DFT-r2SCAN gives ordered Sb-for-Ru substitution (1 per 16 Ru sites) in Ru [P63/mmc, No. 194] (P-6m2 Ru15Sb cell, zero net charge, [0001] tensile loading, transverse and shear stresses relaxed) (remark: run without spin, though a magnetic state lies lower at the highest stress) a bond length d of the most stretched Ru–Ru pair at a tensile strain of 10% of 2.987 Å, a bond length d of the most stretched Ru–Ru pair at a tensile strain of 10.9% of 3.019 Å and a bond length d of the most stretched Ru–Ru pair at a tensile strain of 12.5% of 3.081 Å.